In2PSb (P3m1); LDA; volume: 29 Å³ per atom
ordered AlAs0.2Sb0.8 (R3m); SCAN; mean electron mass: 0.14 electron masses
SnZr2N (R3m); OFR2; density of states within about 0.2 eV of the Fermi level: 0.384 states/eV per atom; mean Fermi velocity: 6.201 10⁵ m/s
GaTi3 (Pm-3n); AM05; energy of formation: -0.4 eV per atom
GaScRb2Br6 (R-3); vdW-DF3-opt1; energy of formation: -1.8 eV per atom
Al2Ag2Se3Te (C2), -3% (001) biaxial strain; HSE06; calculated band gap: 2.3 eV
Al6CoLa (P4/mmm); r2SCAN; density: 4.032 g/cm³; mean distance to the nearest neighbour: 2.574 Å; lattice constant a: 4.205 Å; lattice constant c: 8.378 Å; mean distance from the Co site to its 8 nearest neighbours: 2.470 Å
Ga3InP2Sb2 (Pm); PBEsol+D3(BJ); density of states within about 0.2 eV of the Fermi level: 0.042 states/eV per atom
MgZn7SSe7 (P3m1); PET-OMAD-S (machine-learned potential); shear modulus (Hill average): 26.11 GPa; Young's modulus (Hill average): 68.71 GPa; elastic constant C11: 100.3 GPa; elastic constant C12: 47.75 GPa; elastic constant C13: 36.67 GPa; elastic constant C33: 117.4 GPa
VTiC (I-42d); LDA; volume: 12 Å³ per atom
Zn2Mg2S3Se (Pm), -1.6% strain applied along the [010] axis; PBEsol (remark: without LO-TO splitting); top optical phonon: 351 cm⁻¹
Pt3Au2 (R-3m), +4.5% shear strain between [11-20] and [0001]; HSE06; density of states within about 0.2 eV of the Fermi level: 0.697 states/eV per atom; energy relative to the unstrained cell: 2.540 meV/atom; shear stress: 1.152 GPa
ordered Ta1.5Nb0.5Cr (P4/mmm); PBEsol; density of states within about 0.2 eV of the Fermi level: 1.056 states/eV per atom; shear modulus (Hill average): 48.21 GPa; Young's modulus (Hill average): 134.7 GPa; elastic constant C11: 328.5 GPa; elastic constant C12: 173.8 GPa; elastic constant C13: 162.2 GPa
ScBr2I (Cmcm); OFR2 (remark: doubtful); hole mass (harmonic mean over directions): 0.574 m_e
CrNi2Ag (P4/mmm), at 5 GPa; PBEsol; density of states within about 0.2 eV of the Fermi level: 0.848 states/eV per atom; mean Fermi velocity: 3.446 10⁵ m/s
NiPdMg2 (P4/mmm); HISS (remark: without LO-TO splitting); top optical phonon: 322 cm⁻¹
Ag2NaRbTe2 (P-3m1); PBEsol; elastic Debye temperature: 175.6 K
LaFClI (R3m), +0.75% (0001) biaxial strain; rVV10 (remark: without LO-TO splitting); top optical phonon: 286 cm⁻¹
AlBN2 (P3m1); PBEsol on HSE06 bands + spin-orbit coupling; electron mobility at 300 K (mean over directions): 138.8 cm²/(V s); electron mobility at 300 K (in the basal plane): 99.10 cm²/(V s); electron mobility at 300 K (along c): 218.3 cm²/(V s)
Ni3FeS4 (P-43m); r2SCAN+rVV10 (remark: doubtful); net moment: 0.0 μB per atom
Ag2MgSiSe4 (I-4); WC; hole mass (harmonic mean over directions): 0.992 m_e
FePTe (P21/c); LAK; energy of formation: 0.1 eV per atom
InZnPt2Sr (I-4m2); PET-OMAD-S (machine-learned potential); bulk modulus: 94 GPa
SrRbCsS2O8 (R3m); TASK; calculated band gap: 8.8 eV
Mg3Ir2Rh (P4/mmm); PBEsol (remark: without LO-TO splitting); top optical phonon: 329 cm⁻¹
AgGaSe2 (P-4m2), +2.4% uniaxial strain along [110]; HSE06; calculated band gap: 0.9 eV [observed: unstrained AgGaSe2 (I-42d): band gap = 1.8 eV]
ZnMgPoTe (Cc); PBEsol (remark: doubtful); static permittivity: 11
BiPbPtO6 (P312), +2.4% biaxial strain in (0001), no Poisson relaxation; SevenNet-0 (machine-learned potential); energy relative to the unstrained cell: 12.07 meV/atom; mean in-plane stress, positive in tension: 5.066 GPa
TaNi6Sn (P4/mmm); PBEsol; bulk modulus: 212 GPa
Ga2In2S2TeSe (Pm); LDA; volume: 24 Å³ per atom
PtSn2Hf2S10 (P-3m1); TM; mean electron mass: 0.62 electron masses
PdFe4Nb (F-43m); HISS; net moment: 1.6 μB per atom